First-principles data

* gas-phase reaction MoOCl4 + C6H5OH → Mo(OC6H5)(OH)Cl4, second reactant: a molecular model of a phenolic hydroxyl; surface modeled: an oxidised carbon mask, or a resist: ωB97X-D3(BJ) ZPE correction to ΔH<sub>rxn</sub> 1.9 kJ/mol